| formula | symmetry | theory | modulus of elasticity in shear [GPa] | Young's modulus (Y) [GPa] | Poisson's ratio σ | crystal density [g/cm3] | bulk modulus B [GPa] | universal anisotropic index |
|---|---|---|---|---|---|---|---|---|
| Ca5Ag2Ge | I4/mcm | r²SCAN | 16.9 | 43.8 | 0.29 | 3.55 | 34.9 | 1.0 |